Calculated properties

At the r²SCAN level, Pd4AuO5 (P42/m, No. 84) shows a formation energy of -0.4 eV/atom.
At the GGA-PBEsol level, La2YMg2 (I4/mmm, No. 139) shows a logarithmically averaged phonon energy ħω_log of 8.5 meV, a London penetration depth λL in the clean limit of 76 nm, a ξ0 (clean limit) of 86 nm, a relative width of the superconducting gap distribution on the Fermi surface of 90 % and a λep⟨(ħω)²⟩ of 84 meV².
At the r²SCAN level, Ni2AsSe (P-6m2, No. 187) shows a mean atomic volume of 15 Å³ per atom.
According to r²SCAN, ScHfCu (I4mm) has a bulk modulus B of 94 GPa.